{"formula": "Ba₂SrTeO₆", "sg": "C2/m", "case": "temperature: 300", "xc": "r²SCAN", "lattice thermal conductivity in its best direction at 300 K by the Boltzmann equation in r2SCAN [W/(m K)]": 1.00, "mean lattice thermal conductivity with one isotope of each element at 300 K by the Boltzmann equation in r2SCAN [W/(m K)]": 0.99, "share of the heat-carrying phonons' scattering that is by four-phonon collisions at 300 K by the Boltzmann equation in r2SCAN [%]": 28.4, "free path beyond which half of the heat is carried at 300 K by the Boltzmann equation in r2SCAN [nm]": 1.7, "lattice thermal conductivity along a at 300 K by the Boltzmann equation in r2SCAN [W/(m K)]": 0.98, "lattice thermal conductivity along b at 300 K by the Boltzmann equation in r2SCAN [W/(m K)]": 0.99}
{"formula": "Cu₂SiO₃", "sg": "Cmc2₁", "xc": "r²SCAN", "lattice thermal conductivity in its best direction at 300 K by the Boltzmann equation in r2SCAN [W/(m K)]": 4.79}
{"formula": "Mg2CdZnSe4", "sg": "I-4", "case": "temperature: 300", "xc": "r²SCAN", "lattice thermal conductivity in its best direction at 300 K by the Boltzmann equation in r2SCAN [W/(m K)]": 7.40, "mean lattice thermal conductivity with one isotope of each element at 300 K by the Boltzmann equation in r2SCAN [W/(m K)]": 7.50, "share of the heat-carrying phonons' scattering that is by four-phonon collisions at 300 K by the Boltzmann equation in r2SCAN [%]": 14.9, "free path beyond which half of the heat is carried at 300 K by the Boltzmann equation in r2SCAN [nm]": 137.9, "lattice thermal conductivity along a at 300 K by the Boltzmann equation in r2SCAN [W/(m K)]": 7.40, "lattice thermal conductivity along b at 300 K by the Boltzmann equation in r2SCAN [W/(m K)]": 7.40}
{"formula": "orthorhombic MgSiN2", "sg": "Pna21", "xc": "r²SCAN", "lattice thermal conductivity in its best direction at 300 K by the Boltzmann equation in r2SCAN [W/(m K)]": 60.82}
{"formula": "CdAlSbTe", "sg": "Pmm2", "case": "temperature: 300, grain: 20", "xc": "r²SCAN", "lattice thermal conductivity in its best direction at 300 K by the Boltzmann equation in r2SCAN [W/(m K)]": 7.35, "mean lattice thermal conductivity with one isotope of each element at 300 K by the Boltzmann equation in r2SCAN [W/(m K)]": 6.31, "share of the heat-carrying phonons' scattering that is by four-phonon collisions at 300 K by the Boltzmann equation in r2SCAN [%]": 18.5, "free path beyond which half of the heat is carried at 300 K by the Boltzmann equation in r2SCAN [nm]": 96.5, "lattice thermal conductivity along a at 300 K by the Boltzmann equation in r2SCAN [W/(m K)]": 6.44, "lattice thermal conductivity along b at 300 K by the Boltzmann equation in r2SCAN [W/(m K)]": 7.35}
{"formula": "K₂AuP", "sg": "Cmcm", "xc": "r²SCAN", "lattice thermal conductivity in its best direction at 300 K by the Boltzmann equation in r2SCAN [W/(m K)]": 1.33}
{"formula": "wolframite-type MgWO₄", "xc": "r²SCAN", "lattice thermal conductivity in its best direction at 300 K by the Boltzmann equation in r2SCAN [W/(m K)]": 10.28, "rise in the lattice thermal conductivity in r2SCAN at 300 K with one isotope of each element [%]": 0.99}
{"formula": "LiScS₂", "sg": "R-3m", "xc": "r²SCAN", "lattice thermal conductivity in its best direction at 300 K by the Boltzmann equation in r2SCAN [W/(m K)]": 6.84}